When W2TiSi2C5 (space group R3m) (+2% uniaxial strain along [0001]) is calculated with MS1, the density of electronic states g(E) within roughly 0.2 eV on either side of the Fermi level is 0.329 states/eV per atom.

When L10 AuCu (space group P4/mmm) is calculated with rVV10+SOC, the density of electronic states g(E) within roughly 0.2 eV on either side of the Fermi level is 0.326 states/eV per atom and the mean Fermi speed is 8.872 10⁵ m/s.

When the Ag-Cu compound AgCu (space group P4/mmm) is calculated with TPSS, the density of electronic states g(E) within roughly 0.2 eV on either side of the Fermi level is 0.290 states/eV per atom and the mean Fermi speed is 10.04 10⁵ m/s.

When the Zr-Nb compound ZrNb (space group Fd-3m) is calculated with DFT (LDA), the density of electronic states g(E) within roughly 0.2 eV on either side of the Fermi level is 1.674 states/eV per atom and the mean Fermi speed is 4.274 10⁵ m/s.